Computed values

| compound | symmetry | system | theory | result |
|---|---|---|---|---|
| Sr2As | I4/mmm | Bi substituting for As, 1 in 10 | r²SCAN | cell parameter a 4.871 Å; unit cell dimension c 16.99 Å; mean distance between the dopant and its 9 nearest neighbours 3.491 Å; relative change in mean atomic volume 1.926 % |
| K3 Se1 Ta1 Te3 | R3m | Ta(Te) (q = 0) defect, supercell size: 32 atoms | r²SCAN | total spin moment per cell 3 μB; maximum local spin moment 1.303 μB |